Q: What does PBEsol ΔSCF on r2SCAN+rVV10 geometries give for a surface Zn atom (bonded to 3 O, and to Cl of the adsorbate; 1.7 Å below the adsorbate-free surface's top heavy atom) beside intact adsorbed HfCl4 on bare a-InGaZnO4 surface (coverage 0.86 × 10¹⁴ cm⁻²) (remark: its lab check passed, but had no case like this; one small patch, and a learned potential made the glass)?
A: The Zn 2p3/2 BE shift from the substrate signal is 0.55 eV.

Q: What does HSE06 ΔSCF on r2SCAN+rVV10 geometries give for a surface Zn atom (bonded to 4 O; 1.3 Å below the adsorbate-free surface's top heavy atom; one of 3 alike) beside the adsorbed product of the step OH* + EtSH → SEt* + H2O on hydroxyl-covered wurtzite-type ZnO(0001) bearing 5.6 bridge-bonded OH groups per square nanometer (coverage 0.92 × 10¹⁴ cm⁻²) (remark: its lab check passed, but had no case like this; the slab has an unscreened polarization field; the slab's own field lowers the top's lines by roughly 0.2 eV against the substrate's; the product may have lower forms)?
A: The Zn 2p3/2 BE shift from the substrate signal is 0.68 eV.